Ru(0001), with a quarter layer of O in hcp hollows (2×2), band of the rock of CH3 bonded to Al (mixed with the rock of CH3 bonded to Al and Ru; the lower in wavenumber of 2 such; one mode per cell) at the reacting site after the step AlMe3 → AlMe2* + Me*, lateral cell size 1.0 nm² / r²SCAN+rVV10 (remark: not checked against measurements; the product may have lower forms) / infrared intensity (per cell, field normal to the surface): 6.6 km/mol
non-crystalline In–Ga–Zn oxide with [In]:[Ga]:[Zn] = 1:4:1, O atom (bonded to 1 In and 2 Ga; 2.80 Å from the defect) at interstitial H (charge +1; as a hydroxyl; nearest metals Ga at 2.4 Å, Ga at 2.6 Å, In at 2.6 Å, Zn at 2.8 Å and In at 3.3 Å) / LAK on r²SCAN geometries (remark: such values missed their lab check; a learned potential made the glass; includes a lasting rearrangement of the glass) / quadrupole coupling C_Q of ¹⁷O: 5.64 MHz
water-induced Si–C bond rupture facilitated by aqueous NH3 in the organosilicate low-k model compound Si(OSiH3)(OH)2-CH3, 1 M etchant, 3 more waters treated explicitly, associative channel / ωB97M-V/SMD//B3LYP-D4 (remark: this method missed its lab check) / Gibbs energy barrier at 25 °C (largest rise from the reactants or any minimum reached first): 153.6 kJ/mol / log10 of the Eyring rate per bond in s⁻¹ (25 °C, 1 mol/L of etchant): -14.1 / log10 of the second-order Eyring rate constant per bond in L mol⁻¹ s⁻¹ (25 °C, dilute limit): -14.1
OH-terminated amorphous SiO2 (4.1 OH nm⁻²), reaction (O)2ZrCl2* + H2O → (O)2ZrCl(OH)* + HCl (co-reactant's ligand exchange; following O-H* + ZrCl4 → O-ZrCl3* + HCl and then O-H* + O-ZrCl3* → (O)2ZrCl2* + HCl; the grafted Zr is bonded to two O and one OH of the surface), periodic cell with a 1.45 nm² cross section / HSE06-D3(BJ)//r²SCAN+rVV10 (remark: r2SCAN+rVV10 missed its lab check on barriers; one patch of a glass that a learned potential made) / activation barrier (from the adsorbed state): 0.97 eV / transition-state energy (relative to the separated reactants): -0.07 eV / reverse barrier (from the adsorbed products): 0.02 eV / overall barrier (largest rise from any state to a later one, desorption included): 1.46 eV
fluorinated anatase TiO2(101), with 10.3 F per nm², reaction Ti* + 4 F* + HI(g) → Ti vacancy + TiF3I(g) + HF(g) at a top Ti atom (originally bonded to 4 O and 2 F), 1.16 nm² cell / r²SCAN+rVV10 (remark: this method missed its lab check on which materials etch) / overall reaction energy per atom removed: 3.92 eV
rutile germanium dioxide, substitutional palladium impurity at the germanium site (PdGe), spin-polarized, total moment 0 μB at charge state 0 and 1 μB at charge state -1 / DD-r²SCAN (remark: such values missed their lab check) / emission width at 0 K (hole capture at charge -1): 0.65 eV
reaction Cu(acac)2(g) + 2/3 CH3CH(CH3)OH(g) → Cu(s) + 2 CH3C(CH3)O(g) + 2 CH2CO(g) + C2H2(g) + 2/3 H2O(g), acac: acetylacetonate / rev-vdW-DF2 (remark: this method missed its lab check, putting depositions too far uphill) / electronic reaction energy: 4.68 eV / reaction free energy with each gas at 1 bar (200 °C): 0.94 eV / reaction free energy with each gas at 1 bar (300 °C): 0.25 eV / reaction free energy with each gas at 1 bar (400 °C): -0.43 eV
hexagonal vanadium aluminum carbide (P6_3/mmc, No. 194), Cl bound to the C vacancy / PBEsol on rescaled r²SCAN geometries (remark: not checked against measurements) / log10 of the vacancies per host atom needed to trap half of the Cl (100 °C): -31.2 / log10 of the vacancies per host atom needed to trap half of the Cl (400 °C): -17.5 / log10 of the vacancies per host atom needed to trap half of the Cl (800 °C): -11.1
one Cl atom replacing one O atom in a-InGaZnO4, O site with initial bond lengths O–In = 2.06, 2.21, 2.24 Å and O–Zn = 2.16 Å / hybrid DFT (HSE06) (remark: a learned potential made the glass; not checked against measurements; one site in one model; includes a lasting rearrangement of the glass) / Fermi level, counted upwards from the conduction band minimum, at which the ion takes two electrons and parts into a neutral O vacancy and a distant ion (charge +1): 0.24 eV
cubic boron nitride (F-43m, No. 216), palladium interstitial defect (Pd_i), in the most stable geometry along its diffusion pathway / hybrid DFT (HSE06) (remark: not checked against measurements) / lowest principal value of the elastic dipole (positive if it expands the crystal) (charge 0): 41.0 eV / middle principal value of the elastic dipole (positive if it expands the crystal) (charge 0): 45.7 eV / highest principal value of the elastic dipole (positive if it expands the crystal) (charge 0): 80.0 eV
reaction intermediate for Mo–O bond cleavage by F⁻ in MoO2(OH)-OMoO2OH (MoO3 cluster model) in aqueous solution, 3 further explicit waters, etchant at 1 mol/L, a path on which the metal first binds the new group; at this point: with the bond whole and a new group other than water on the metal / B3LYP-D4/C-PCM / angle between the new bond and the bond to the leaving group: 152 degrees
BiSbTe3 (P2/m), Ca on Bi's site, an ordered alloy, in the growth that favours it most, with chemical potentials relative to the elements of -3.83 eV for Ca and -0.67 eV for Bi / r²SCAN+rVV10 with HSE06 band edges + a hydrogenic model with r²SCAN's band mass (remark: an unsure finite-size correction; not checked against measurements) / formation energy with Fermi level at valence band top (charge 0): 0.50 eV
ionizing electron–TiCl3(OAc) collision in the gas phase that yields the TiCl3 cation, a neutral OAc fragment and 2 free electrons / CCSD(T)//ωB97X-D3(BJ) (remark: not checked against measurements; some of this molecule's thresholds have a large triples correction) / thermochemical threshold energy at 0 K: 13.18 eV
cubic ordered In0.25Al0.75P (P-43m, No. 215), titanium interstitial defect (Ti_i), chemically ordered alloy / r²SCAN with HSE06 band edges (remark: a lower state may be missing; less sure for a partly filled d or f shell; an unsure finite-size correction; the host's gap may be too narrow) / transition level above valence band (+3/+2): 0.53 eV / transition level below conduction band (+3/+2): 1.87 eV
uncovered (111) face of platinum, C atom (in C6H18N3Si; bonded to 3 H and N; C-N 1.45 Å) of reacted SiH(NMe2)3 (split into C6H18N3Si (on Pt) and H (on Pt)), 0.94 nm⁻² coverage / PBEsol ΔSCF on r²SCAN+rVV10 geometries (remark: its lab check passed, but had no case like this; other products may be lower; the hole is probably overscreened in this small cell) / core-level C 1s binding energy (from the Fermi level, calibrated to one measured line): 285.31 eV
amorphous In-Ga-O with In:Ga = 2:1, Ga atom (bonded to 4 O; 4.00 Å from the defect) at interstitial H (charge -1; as H on metal; nearest metals In at 1.7 Å, In at 2.7 Å, In at 2.9 Å, In at 3.3 Å and In at 3.4 Å) / HSE06 on r²SCAN geometries (remark: such values missed their lab check; a learned potential made the glass; usually not the lowest form at this charge; includes a lasting rearrangement of the glass) / quadrupole coupling C_Q of ⁷¹Ga: 26.8 MHz